LDA predicts that Hf2Se3Te3Zr (#157) has a formation energy per atom of -1.09 eV atom⁻¹.
SG4 predicts that CGeSi8 (#160) (at 16 gigapascals) has a cell volume per atom of 15.9 A^3/atom.
PET-OMat-S (machine-learned potential) gives C2GeSnTa2 (#119) a formation energy per atom of 0.63 eV atom⁻¹.
PBEsol predicts that LaRuSi3 (I4mm) (remark: without LO-TO splitting) has a highest phonon wavenumber at q = 0 (without LO–TO splitting) of 392 1/cm.
PBEsol predicts that GaLa3Zn2 (#123) (-0.75% biaxial strain parallel to (100)) has a cell volume per atom of 25.1 A^3/atom.
PBEsol gives GeNb2Sn (#166) (at the lattice parameters of Pb2GeSn) a calculated E_gap of 0.00 eV.
SevenNet-0 (machine-learned potential) predicts that AgFe4Pd6Zn (#139) has a Hill-averaged shear modulus GH of 37.57 GPa, a modulus of elasticity (Hill average) of 104.8 GPa, a frequency of the highest optical mode at Γ in the computed cell of 255.6 1/cm, a formation energy referenced to the P4/mmm phases of Fe2Pd3Zn and Fe2Pd3Ag of 2.707 meV per atom, a polycrystalline Poisson's ratio ν (Hill average) of 0.394 and a polycrystalline longitudinal sound velocity of 4.670 km s⁻¹.
HSE06 predicts that AgCdLaSb2 (#156) (applied [11-20]–[1-100] shear of +3%) has a calculated E_gap of 0.48 eV.
SevenNet-l3i5 (machine-learned potential) predicts that Cd4MgO6Zn (#6) has a formation energy per atom of -1.28 eV atom⁻¹.
HSE06+D3 predicts that Al2Ca2Se5 (#164) ((0001)-plane biaxial strain: +1.5%, cell clamped out of plane) has a calculated E_gap of 1.59 eV.
r²SCAN gives Au2F2SSeSr2 (#99) a minimum optical phonon frequency ω_min at the Γ point (imaginary modes negative) of -104.1 1/cm.
PBEsol predicts that La3Cu2 (Fmmm) has a near-Fermi-level density of states (DOS, window half-width ≈ 0.4 eV) of 1.103 states/eV per atom.